Computed values

crystal	case	theory	remark	result
the reaction Si2H6* → SiH3SiH2* + H* on Co/Si-terminated CoSi(100) precovered with 3.2 Me-amd per nm²	1.56 nm² cell, Me-amd: N,N'-dimethylacetamidinate	harmonic transition-state theory on RPBE//rev-vdW-DF2	the layer rearranges into a lower form than its reference; the layer has a lower arrangement that the search missed	log₁₀(k_−1/s⁻¹), reverse step, per site with θ = 1 for each reacting adsorbate, T = 300 °C 7.6
Al(CH₃)₃(ads) → Al(CH₃)₂(ads) + CH₃(ads) on the Al-terminated (110) surface of Al₃Ta at a CH₃O precoverage of 8.6 nm⁻²	1.4 nm² cell	harmonic transition-state theory on RPBE//rev-vdW-DF2	the surface itself rearranges; the layer rearranges into a higher form than its reference, and a lower one may exist; an adsorbed state may be short-lived; the layer has a lower arrangement that the search missed; the saddle has no imaginary mode on a rigid slab; getting through the layer probably has a higher barrier	log₁₀(k_−1/s⁻¹), reverse step, per site with θ = 1 for each reacting adsorbate, T = 300 °C -15.4
elementary step CH₃CH₂OH* → CH₂CH₂OH* + H* on C₆H₆-covered Mo(110) with 1.7 preadsorbed C₆H₆ per nm²	1.75 nm² cell	harmonic transition-state theory on RPBE//rev-vdW-DF2	-	log₁₀(k_−1/s⁻¹), reverse step, per site with θ = 1 for each reacting adsorbate, T = 300 °C 4.1
AlH2(C5H5)* → AlH₂* + C5H5* over Al/Ru-terminated RuAl(110)	-	harmonic transition-state theory on optB88-vdW//rev-vdW-DF2	the same calculation in rev-vdW-DF2 missed its lab check on barriers; only an estimate, as no saddle converged; further bonds break past the saddle	log₁₀(k_−1/s⁻¹), reverse step, per site with θ = 1 for each reacting adsorbate, T = 300 °C 8.6; base-10 logarithm of the reactive sticking coefficient at 300 °C 0.0
the reaction H2* → 2 H* on Rh(211) precovered with 2.2 (Cp) per nm²	1.78 nm² cell	harmonic transition-state theory on rev-vdW-DF2	this method missed its lab check on clean surfaces' barriers; the layer rearranges into a higher form than its reference, and a lower one may exist	log₁₀(k_−1/s⁻¹), reverse step, per site with θ = 1 for each reacting adsorbate, T = 300 °C 5.8; log10 of the reactive sticking coefficient at 300 °C, neglecting site blocking by the layer -0.9
the reaction Ta(CH3O)5(NH2)* + H* → Ta(CH3O)4(NH2)* + CH3OH* on N-terminated ε-TaN(10-11)	-	harmonic transition-state theory on rev-vdW-DF2	this method missed its lab check on barriers; a bond is so stretched that an adsorbate may be little more than its pieces	log₁₀(k_−1/s⁻¹), reverse step, per site with θ = 1 for each reacting adsorbate, T = 300 °C -5.7
splitting of adsorbed AlH(CH₃)₂ into adsorbed Al(CH₃)₂ and one hydrogen adatom on the Al-terminated (001) face of theta-phase CuAl₂ precovered with iodine at an areal density of 6.8 atoms/nm²	1.46 nm² cell	harmonic transition-state theory on RPBE//rev-vdW-DF2	the surface itself rearranges; the layer rearranges into a higher form than its reference, and a lower one may exist	log₁₀(k_−1/s⁻¹), reverse step, per site with θ = 1 for each reacting adsorbate, T = 300 °C 1.0
the reaction HCOOH* → CHOH* + O* on Ir(211) precovered with 9.1 CO per nm²	1.09 nm² cell	harmonic transition-state theory on RPBE//rev-vdW-DF2	the barrier may be too high, as the path starts above the reactants' lowest state	log₁₀(k_−1/s⁻¹), reverse step, per site with θ = 1 for each reacting adsorbate, T = 300 °C 10.0; log10 of the reactive sticking coefficient at 300 °C, neglecting site blocking by the layer -25.5